Formula  Case  Theory  Remark  Result
the gas-phase dissociation SnF3Cl → SnF3 + Cl  -  r²SCAN-D4//ωB97X-D3(BJ)  not checked against measurements  bond dissociation energy at 0 K 3.49 eV
Ta(NMe2)5 adsorbed on bare Ge(100), with buckled dimers (p(2×2))  undissociated, 0.78 molecules/nm²  RPBE-D3//r²SCAN+rVV10  the same calculation in r2SCAN+rVV10 missed its lab check; partly dissociated, with a bond stretched by over 18%; at best metastable, as a reacted form is lower in r2SCAN+rVV10  adsorption energy (negative if bound) -1.03 eV
a-InGaO (In:Ga = 3:1)  O atom (bonded to 2 In and 2 Ga; 3.73 Å from the defect) at interstitial H (charge +1; as a hydroxyl; nearest metals Ga at 2.4 Å, In at 2.5 Å, Ga at 2.5 Å, In at 2.6 Å and In at 3.3 Å)  r²SCAN  not checked against measurements; a learned potential made the glass; without the cell's charged background, about 0.2 eV higher per unit of positive charge; with the core hole its sign may differ  initial-state O 1s binding-energy shift (relative to its element's mean in the defect-free film) 0.12 eV; initial-state O 1s binding-energy shift (relative to the same atom without the defect) 0.10 eV
gas-phase dissociative electron attachment e⁻ + GaMe(OH) → Ga(OH) + CH3⁻  -  B2GP-PLYP-D3(BJ)//ωB97X-D3(BJ)  not checked against measurements  thermochemical threshold energy at 0 K 0.92 eV
anatase-type TiO2 with Ti-site co-doping by 2 Y and 1 Mo per 8 formula units  space group P1, lowest-energy configuration sampled, fully relaxed at zero pressure, a ≤ b in the parent anatase frame, single domain, strain held fixed, 0 K  LDA  the same calculation in r2SCAN+rVV10 missed its lab check; the anatase cell is partly reconstructed; the cell is polar, so this may be a frozen ferroelectric's response  permittivity between fields of ±1 MV/cm (along b) 63.4; polarization induced by 1 MV/cm (along b, in the stiffer sense) 5.39 μC/cm²; energy density stored at 1 MV/cm (along b, in the stiffer sense) 2.32 J/cm³; polarization induced by 1 MV/cm (along b, in the softer sense) 5.67 μC/cm²; energy density stored at 1 MV/cm (along b, in the softer sense) 2.40 J/cm³
RP-type layered perovskite Sr4Hf3O10  stress-free, space group P21/c, the ideal Ruddlesden-Popper cell's axes a ≤ b, single domain at 0 K and fixed strain  LDA  the Ruddlesden-Popper cell can't hold tilts that may lower it  static permittivity along a 27.0; static permittivity along b 27.0; static permittivity along c 19.2
2H-phase MoTe2 (P63/mmc) with 4.17% Re-for-Mo substitution (dopant concentration 5.4×10²⁰ cm⁻³)  bulk layered crystal, periodic array of neutral dopants, at the undoped r2SCAN+rVV10 lattice, site symmetry mm2, no spin-orbit coupling  LAK on r²SCAN+rVV10 geometries  not checked against measurements; another form is close in energy, and other methods may prefer it  share of the conduction band edge on Re 3.5 %; spin splitting of the conduction band edge (minority minus majority) 0.019 eV
the reaction H2O* + Cl* → HCl* + OH* on Co/Si-terminated CoSi(100)  -  harmonic transition-state theory on rev-vdW-DF2  this method missed its lab check on barriers; only an estimate, as no saddle converged  log10 of the forward rate constant in s⁻¹ (200 °C, per site at unit coverages) 7.6; log10 of the forward rate constant in s⁻¹ (300 °C, per site at unit coverages) 8.4; log10 of the forward rate constant in s⁻¹ (400 °C, per site at unit coverages) 8.9; log10 of the backward rate constant in s⁻¹ (300 °C, per site at unit coverages) 12.1